low-density non-crystalline InGaZnO4 (mass density 5.53 g/cm³), Zn atom (neighbours O at 1.92, 2.03 and 2.06 Å; H at 1.66 Å; nearest metal Ga at 2.94 Å; 1.66 Å from the defect) at an O vacancy holding one H (charge +1; as H on metal; the missing O was bonded to 1 Ga and 2 Zn; nearest metals Ga at 1.7 Å, Zn at 2.0 Å, Ga at 3.0 Å, Zn at 3.1 Å and Ga at 3.7 Å)
functional: r²SCAN ΔSCF
remark: not checked against measurements; a learned potential made the glass; without the cell's charged background, about 0.2 eV higher per unit of positive charge
XPS chemical shift ΔE_b of the Zn 2p level relative to its mean in the defect-free film: 0.82 eV